DFT results

Q: What does HSE06 give for P incorporated on the Al sublattice in zinc-blende aluminium arsenide?
A: The (2+/1+) defect level above the top of the valence band is 0.83 eV, the (2+/1+) defect level below the bottom of the conduction band is 1.25 eV, the (1+/0) defect level above the top of the valence band is 1.24 eV, the (1+/0) defect level below the bottom of the conduction band is 0.85 eV, the (0/1-) defect level above the top of the valence band is 1.95 eV and the (0/1-) defect level below the bottom of the conduction band is 0.14 eV.

Task: estimate the G0W0@r2SCAN + r2SCAN relaxation energies result for interstitial Ti in alpha-quartz GeO2 (space group P3121) (remark: a lower state may be missing; less sure for a partly filled d or f shell; a charge may not be stable; the host's gap may be too narrow; not converged with the cell's size; not checked against measurements).
Answer: (2+/1+) defect level above the top of the valence band 4.30 eV and (1+/0) defect level above the top of the valence band 4.29 eV

Task: estimate the DD-r2SCAN result for Ta at an interstitial site in diamond cubic elemental silicon (space group Fd-3m, cubic) (net spin moment: 2 μB for charge +1, 1 μB for charge 0) (remark: the spin is unsure).
Answer: (1+/0) defect level above the top of the valence band 0.59 eV and (1+/0) defect level below the bottom of the conduction band 0.56 eV
In the lab, Si (Fd-3m) shows a defect level below the conduction band of 0.58 eV (for Ta, donor, probably interstitial) and a defect level below the conduction band of 0.58 eV (for Ta, donor, interstitial).

Q: What does HSE06 give for free-standing BiOCl monolayer with Cl at the Bi site (remark: the same atoms are lower as another defect; such values missed their lab check)?
A: The (0/2-) defect level above the top of the valence band is 1.61 eV, the (0/2-) defect level below the bottom of the conduction band is 2.16 eV and the charge-state transition energy E(0/-2) on the absolute vacuum scale is -6.57 eV.

Task: estimate the DD-RSH-CAM result for Mg at an interstitial site in zinc-blende gallium(III) antimonide (remark: an unsure finite-size correction; a lower state may be missing; spin-orbit coupling matters here, and is left out; a less sure level; may be too deep; this method missed its lab check).
Answer: (2+/1+) defect level above the top of the valence band 0.70 eV, (2+/1+) defect level below the bottom of the conduction band 0.32 eV, (1+/0) defect level above the top of the valence band 1.00 eV and (1+/0) defect level below the bottom of the conduction band 0.01 eV

Task: estimate the DD-RSH-CAM result for Si at an interstitial site in ordered Hf0.5Zr0.5O2 (space group P-1, triclinic) (atomically ordered alloy) (remark: a lower state may be missing; this method missed its lab check).
Answer: (4+/2+) defect level above the top of the valence band 4.30 eV, (4+/2+) defect level below the bottom of the conduction band 2.22 eV, (2+/0) defect level above the top of the valence band 5.12 eV and (2+/0) defect level below the bottom of the conduction band 1.39 eV

Task: estimate the HSE06 result for N at an interstitial site in cubic calcium difluoride (remark: a lower state may be missing; the carriers may be the host's own; a charge may not be stable; the host's gap may be too narrow; this method missed its lab check).
Answer: (3+/2+) defect level above the top of the valence band 0.42 eV, (3+/2+) defect level below the bottom of the conduction band 9.02 eV, (2+/1+) defect level above the top of the valence band 2.04 eV and (2+/1+) defect level below the bottom of the conduction band 7.40 eV

Q: What does rev-vdW-DF2 give for an adjacent V_Mo–H_ad pair in a free-standing 2H-MoS2 monolayer (remark: such values missed their lab check)?
A: The (1-/2-) defect level above the top of the valence band is 2.02 eV, the (1-/2-) defect level below the bottom of the conduction band is -0.29 eV and the charge-state transition energy E(-1/-2) on the absolute vacuum scale is -4.14 eV.

Q: What does HSE06 give for (CO)_N in free-standing monolayer h-BN (remark: such values missed their lab check)?
A: The (1+/0) defect level above the top of the valence band is 0.16 eV, the charge-state transition energy E(+1/0) on the absolute vacuum scale is -6.41 eV, the (0/1-) defect level above the top of the valence band is 3.23 eV and the charge-state transition energy E(0/-1) on the absolute vacuum scale is -3.34 eV.

Q: What does HSE06 give for Ta incorporated on the Si sublattice in beta-trisilicon tetranitride (remark: spin-orbit coupling matters here, and is left out; less sure for a partly filled d or f shell; the host's gap may be too narrow; this method missed its lab check)?
A: The (1+/0) defect level above the top of the valence band is 3.08 eV, the (1+/0) defect level below the bottom of the conduction band is 2.69 eV, the (0/1-) defect level above the top of the valence band is 4.31 eV, the (0/1-) defect level below the bottom of the conduction band is 1.46 eV, the (1-/2-) defect level above the top of the valence band is 5.08 eV and the (1-/2-) defect level below the bottom of the conduction band is 0.69 eV.

Q: What does r2SCAN+rVV10 + spin-orbit coupling give for substrate-free 1L-SnO with one adsorbed O atom (remark: such values missed their lab check)?
A: The (2+/0) defect level above the top of the valence band is 0.17 eV, the (2+/0) defect level below the bottom of the conduction band is 3.24 eV, the charge-state transition energy E(+2/0) on the absolute vacuum scale is -5.69 eV, the (0/2-) defect level above the top of the valence band is 2.28 eV, the (0/2-) defect level below the bottom of the conduction band is 1.13 eV and the charge-state transition energy E(0/-2) on the absolute vacuum scale is -3.58 eV.

Q: What does r2SCAN with HSE06 band edges give for P on Sr's site in cubic SrTiO3 (space group Pm-3m) (remark: the host's gap is unsure)?
A: The (3+/1+) defect level above the top of the valence band is 2.48 eV and the (3+/1+) defect level below the bottom of the conduction band is 0.85 eV.

Q: What does r2SCAN+rVV10 + spin-orbit coupling give for Nb on W's site in free-standing monolayer WSe2 (2H) under 2% biaxial compression (remark: depends on the cell's size; a carrier spreads over the cell; such values missed their lab check)?
A: The (0/1-) defect level above the top of the valence band is 0.41 eV, the (0/1-) defect level below the bottom of the conduction band is 1.01 eV and the charge-state transition energy E(0/-1) on the absolute vacuum scale is -4.62 eV.

Q: What does r2SCAN with HSE06 band edges give for B on O's site in monoclinic HfO2 (space group P21/c) (on the 4e site with 3 Hf + 1 O neighbours at a mean 2.19 Å) (remark: an unsure finite-size correction; the host's gap may be too narrow)?
A: The (5+/3+) defect level above the top of the valence band is 2.94 eV and the (5+/3+) defect level below the bottom of the conduction band is 2.75 eV.

Q: What does HSE06 give for N at an interstitial site in C (carbon) (space group Fd-3m, cubic) (remark: a lower state may be missing; the host's gap may be too narrow; this method missed its lab check)?
A: The (1+/0) defect level above the top of the valence band is 0.71 eV, the (1+/0) defect level below the bottom of the conduction band is 4.59 eV, the (0/1-) defect level above the top of the valence band is 3.95 eV and the (0/1-) defect level below the bottom of the conduction band is 1.35 eV.

Task: estimate the r2SCAN+rVV10 + spin-orbit coupling result for C on N's site in free-standing monolayer ZrNCl (β) (remark: such values missed their lab check).
Answer: (2+/1+) defect level above the top of the valence band 0.25 eV, (2+/1+) defect level below the bottom of the conduction band 1.94 eV, charge-state transition energy E(+2/+1) on the absolute vacuum scale -6.70 eV, (1+/1-) defect level above the top of the valence band 0.93 eV, (1+/1-) defect level below the bottom of the conduction band 1.26 eV and charge-state transition energy E(+1/-1) on the absolute vacuum scale -6.01 eV